Simulation summary

Q: What does RPBE at r²SCAN's lattice give for F_O-Hᵢ in sapphire (Al₂O₃) (charge -2, C1 symmetry)?
A: The bond length H-Al (the shortest at the defect, 80-site cell, one k-point) is 1.557 Å and the bond length F-Al (the shortest at the defect, 80-site cell, one k-point) is 1.723 Å.

Q: What does r2SCAN give for O_As-Hᵢ in AlAs (aluminum arsenide) (charge 0, Cs symmetry) (remark: further local modes may be missing)?
A: The bond length H-Al (the shortest at the defect, 64-site cell, one k-point) is 1.687 Å, the mean distance from O to 2 Al neighbours (for the defect's O, 64-site cell, one k-point) is 1.875 Å and the net spin moment is 0 μB.